[WC] AuLi4 in I4/m: density of states within about 0.4 eV of the Fermi level = 0.347 states/eV per atom
[r2SCAN+rVV10] Fe3Ge2 in C2/m, cobalt atom occupying an iron lattice site (Co_Fe), site fraction 1/18: density of states within about 0.4 eV of the Fermi level = 0.486 states/eV per atom, spin polarisation near the Fermi level = -12.51 %, net spin moment of the cell = 39.89 μB, largest spin moment on one atom = 2.537 μB
[DFT (r2SCAN)] AgCuIn4 in Fmmm: density of states within about 0.4 eV of the Fermi level = 0.342 states/eV per atom
[r2SCAN+D3(BJ)] Sc5PtPd2 in Fmmm, neutral vacancy on the palladium sublattice (V_Pd), 32-atom host supercell: density of states within about 0.4 eV of the Fermi level = 1.056 states/eV per atom
[OFR2] Ti6O in C2/m, phosphorus atom occupying an oxygen lattice site (P_O), site fraction 1/4: density of states within about 0.4 eV of the Fermi level = 0.888 states/eV per atom
[HSE12] Hf3Ta4NbC8 in Cm, phosphorus atom occupying a carbon lattice site (P_C) (site 2 of 8), site fraction 1/24: density of states within about 0.4 eV of the Fermi level = 0.222 states/eV per atom
[MS-B86bl] Pt2Si3 in P63/mmc, gold atom occupying a silicon lattice site (Au_Si) (4-fold site), site fraction 1/18: density of states within about 0.4 eV of the Fermi level = 0.266 states/eV per atom
[hybrid DFT (HSE06)] CoNiSnSb in Pmma: density of states within about 0.4 eV of the Fermi level = 0.332 states/eV per atom, highest zone-centre vibration of the computed cell = 290.5 cm⁻¹
[vdW-DF-cx] BaFeRhP2 in I-4m2, neutral iron-on-rhodium antisite defect (Fe_Rh), 25-atom host supercell: density of states within about 0.4 eV of the Fermi level = 0.495 states/eV per atom
[vdW-DF3-opt1] SnPt2STe4Se in Cm: density of states within about 0.4 eV of the Fermi level = 0.335 states/eV per atom
[hybrid DFT (HSE06)] Ni2Ge in P63/mmc, Sc substituting for Ge, 1 in 12: density of states within about 0.4 eV of the Fermi level = 0.385 states/eV per atom
[HSE12s] Ca2Rh3Al in R-3m: density of states within about 0.4 eV of the Fermi level = 0.381 states/eV per atom
[DFT (LDA)] MgRhPdGa in F-43m: density of states within about 0.4 eV of the Fermi level = 0.392 states/eV per atom
[r2SCAN+rVV10+SOC] Y3Zr3TaN8 in R-3m, lead atom occupying a zirconium lattice site (Pb_Zr), site fraction 1/12: density of states within about 0.4 eV of the Fermi level = 0.172 states/eV per atom
[DFT (r2SCAN)] Hf5Ti2C7 in P-1, oxygen atom occupying a carbon lattice site (O_C) (site 2 of 4), site fraction 1/14: density of states within about 0.4 eV of the Fermi level = 0.150 states/eV per atom
[hybrid DFT (HSE06)] TiSi2 in C2/c, tantalum atom occupying a titanium lattice site (Ta_Ti), site fraction 1/10: density of states within about 0.4 eV of the Fermi level = 0.229 states/eV per atom
[rev-vdW-DF2] Ca2Pd4InSb3 in P-4m2: density of states within about 0.4 eV of the Fermi level = 0.498 states/eV per atom
[DFT-PBEsol] SrRh6SbAs3 in P-6m2, neutral Sb-on-Rh antisite (11-fold site), 33-atom cell: density of states within about 0.4 eV of the Fermi level = 0.510 states/eV per atom
[HSEsol] NiAs-type AlP in P63/mmc: density of states within about 0.4 eV of the Fermi level = 0.115 states/eV per atom
[r2SCAN+SOC] Ru5CoAl6 in P4/mmm, neutral vacancy on the ruthenium sublattice (V_Ru) (site 1 of 3), 24-atom host supercell: density of states within about 0.4 eV of the Fermi level = 0.663 states/eV per atom
[DFT (LDA)] Zr3Pt4Si4 in Immm: density of states within about 0.4 eV of the Fermi level = 0.352 states/eV per atom
[DFT-PBEsol] Sr5RhAg2 in P-1, platinum atom occupying a rhodium lattice site (Pt_Rh), site fraction 1/4: density of states within about 0.4 eV of the Fermi level = 0.608 states/eV per atom
[DFT (r2SCAN)] AgGa7 in Fm-3m, neutral vacancy on the silver sublattice (V_Ag), 32-atom host supercell: density of states within about 0.4 eV of the Fermi level = 0.366 states/eV per atom
[DFT (r2SCAN)] Sr2Au in I4/mcm, neutral strontium-on-gold antisite defect (Sr_Au), 24-atom host supercell: density of states within about 0.4 eV of the Fermi level = 0.798 states/eV per atom